First-principles data

HSE06 run on Cu2Si [Immm, orthorhombic] finished: lowest optical phonon at the zone centre (negative if imaginary) = 122.8 cm⁻¹